Calculated properties

Hf6ZnSe2 (P-62m) | r2SCAN | DOS at the Fermi level (SOC included) 0.41 per eV per atom
K6TlF12 (R-3) | r2SCAN | cell volume per atom 19 A^3/atom
PdIrTa₂ (P4/mmm) | r2SCAN | plasma frequency ωp 6.30 eV | root-mean-square Fermi velocity 5.93 ×10⁵ m/s | ρ0λ product 7.77 ×10⁻¹⁶ Ω m² | lowest plasma frequency ωp 5.45 eV | maximum Drude plasma frequency 6.69 eV | ρλ product along the best axis 6.81 ×10⁻¹⁶ Ω m²
CaFeNb2N4 (Cmcm) | r2SCAN | magnetic moment per atom 0.0 μB/atom